r2SCAN+rVV10 run on Ba1 Ca1 Cd1 Zn1 in F-43m finished: formation energy = -0.2 eV per atom
hybrid DFT (HSE06) run on Al1 Ga2 O6 Sc1 in R-3 finished: formation energy = -2.6 eV per atom
MACE-MPA-0 (machine-learned potential) run on Br1 Cs1 K2 O1 in P4/mmm finished: formation energy = -1.4 eV per atom
DFT (PBEsol) run on Ga3 Sb2 in P-3m1 finished: formation energy = 0.0 eV per atom
r2SCAN+D3(BJ) run on Hf1 Mg1 O3 in R-3 finished: formation energy = -3.5 eV per atom
DFT (r2SCAN) run on K2Mg3SnP4 in C222 finished: formation energy = -0.6 eV per atom
DFT (PBEsol) run on F6 Li1 Tl1 Zr1 in P312 finished: formation energy = -3.1 eV per atom
mBEEF run on ordered In₀.₂₅Al₀.₇₅Sb in I-42m finished: formation energy = -0.3 eV per atom
hybrid DFT (HSE06) run on Cu2 In1 Pd2 Sn1 in I4mm finished: formation energy = -0.4 eV per atom
vdW-DF run on Br6 Ca1 Na2 Sn1 in R3 finished: formation energy = -1.9 eV per atom
SCAN run on Ba1 N2 Zr1 in I-42d finished: formation energy = -1.5 eV per atom
r2SCAN+D3(BJ) run on At1 Nb1 O2 in Cmcm finished: formation energy = -2.2 eV per atom
MACE-MPA-0 (machine-learned potential) run on Cl6 Ge1 Na2 Pb1 in R3 finished: formation energy = -1.4 eV per atom
MS2 run on Al1 As1 Ga2 S1 Se2 in Cm finished: formation energy = -0.7 eV per atom
DFT-LDA run on Al4 Ga1 In3 La2 in Amm2 finished: formation energy = -0.3 eV per atom
hybrid DFT (HSE06) run on Au3 Hg2 in I4/mmm finished: formation energy = 0.0 eV per atom
SevenNet-0 (machine-learned potential) run on NbWIr2 in Pmmm finished: formation energy = -0.5 eV per atom
hybrid DFT (HSE06) run on Al4 B1 P5 in R3m finished: formation energy = -0.5 eV per atom
DFT (r2SCAN) run on C4 Hf1 Nb2 Ta1 in P2/m finished: formation energy = -0.8 eV per atom
PET-OMat-S+D3(BJ) (machine-learned potential) run on ordered Ca₀.₅Ba₀.₅Se in R-3m finished: formation energy = -2.0 eV per atom
RPA@r2SCAN run on Cu2 Si1 in Fm-3m finished: formation energy = 0.2 eV per atom
DFT (PBEsol) run on Bi2 O1 Se2 in C2/m (remark: doubtful: it includes the strain energy of another functional's geometry) finished: formation energy = -0.6 eV per atom
PET-OMat-S (machine-learned potential) run on NaAsS2 in C2/c finished: formation energy = -0.6 eV per atom
DFT-LDA run on Nb1 Ta2 W2 in I4mm finished: formation energy = -0.1 eV per atom